First-principles data

- Y₂Pt₄Al₃Ge (P4̄m2), Geᵢ (q = 0) center, supercell size: 30 atoms: HSE06 density of states within about 0.4 eV of the Fermi level 0.366 states/eV per atom
- Y₄BiAs₂Se (P2/m), V_Y (q = 0) center (next to 3 As, 2 Bi and 1 Se), supercell size: 32 atoms: optPBE-vdW density of states within about 0.4 eV of the Fermi level 0.217 states/eV per atom
- Au3Sn2Bi (P21/m): PBEsol density of states within about 0.4 eV of the Fermi level 0.418 states/eV per atom, shear modulus (Hill average) 9.69 GPa, Young's modulus (Hill average) 28.00 GPa, Poisson's ratio (Hill average) 0.444, longitudinal speed of sound in a polycrystal 2.794 km/s, transverse speed of sound in a polycrystal 0.886 km/s
- L12 Ni₃Fe (Pm3̄m), Mg_Ni center, 1 of 24 replaced: vdW-DF2 density of states within about 0.4 eV of the Fermi level 0.986 states/eV per atom, spin polarisation near the Fermi level -58.91 %, largest spin moment on one atom 2.737 μB
- Ba₆Os₂N₆O (R3̄), Liᵢ (q = 0) center, supercell size: 30 atoms: r2SCAN density of states within about 0.4 eV of the Fermi level 0.263 states/eV per atom, spin polarisation near the Fermi level 31.12 %, net spin moment of the cell 3 μB, largest spin moment on one atom 0.603 μB
- Pt2CuAl3 (P-4m2), Pb substituting for Pt, 1 in 8: PBEsol density of states within about 0.4 eV of the Fermi level 0.413 states/eV per atom
- Zr₃Ni₄Si₂Ge₂ (Cm): r2SCAN density of states within about 0.4 eV of the Fermi level 0.392 states/eV per atom, energy of mixing from Zr3Ni4Ge4 and Zr3Ni4Si4 in the Immm structure 0.103 meV/atom
- FeIr₃Ag₂Rh₁₀ (Pmm2), near configuration: r2SCAN density of states within about 0.4 eV of the Fermi level 1.133 states/eV per atom, spin polarisation near the Fermi level -2.87 %, largest spin moment on one atom 3.430 μB, interaction energy of the pair (negative for attraction) -0.153 eV
- ordered Hf₀.₅Zr₀.₅Ga₃ (P4/mmm): r2SCAN+rVV10 density of states within about 0.4 eV of the Fermi level 0.373 states/eV per atom
- Sc₁₂In₃Sn (P4/mmm), Cd_In center (site 1 of 2), 1 of 6 replaced: HSE06 density of states within about 0.4 eV of the Fermi level 1.238 states/eV per atom
- MgYAg₆ (C2/m), Hf_Y center, 1 of 4 replaced: PBEsol density of states within about 0.4 eV of the Fermi level 0.367 states/eV per atom
- Sc₂MnPt₉ (P4/mmm): MS1 density of states within about 0.4 eV of the Fermi level 0.672 states/eV per atom, spin polarisation near the Fermi level 14.39 %, largest spin moment on one atom 4.088 μB
- Ba₂IrO₄ (I4/mmm), Lu_Ba center, 1 of 10 replaced: PBEsol density of states within about 0.4 eV of the Fermi level 0.433 states/eV per atom
- Rh₃Sn₇ (Im3̄m), Rh_Sn (q = 0) center (7-fold site), supercell size: 40 atoms: PBEsol density of states within about 0.4 eV of the Fermi level 0.390 states/eV per atom
- Ti₄VGe₃ (I4/mcm): PBEsol density of states within about 0.4 eV of the Fermi level 0.876 states/eV per atom
- Ti₂InS (R3m), O_S center, 1 of 7 replaced: PBEsol density of states within about 0.4 eV of the Fermi level 0.677 states/eV per atom